First-principles data

LDA on r2SCAN+rVV10 geometries predicts that an unsupported (001) nanosheet comprising 6 cationic layers of m-ZrO2 (P21/c) (bare 2×1 supercell of 54 Å² with 1 Hf substituting for Zr, dopants in the surface cation layer) (remark: the same calculation in r2SCAN+rVV10 missed its lab check) has a segregation energy from the film's middle (negative if favorable) of 0.066 eV per Hf.